With r²SCAN on HSE06 geometries, we obtain for Ni on Ga's site in wurtzite GaN [P63mc] (charge -1, spin 1, about C1 symmetry, nucleus: Ni with 4 N at 2.01 to 2.03 Å, part of the defect and with the most spin) (remark: transition-metal guests' couplings missed their lab check; the orbital term is left out, and may be large) an axial ⁶¹Ni hyperfine coupling b (A∥ = a + 2b) of 11.2 MHz.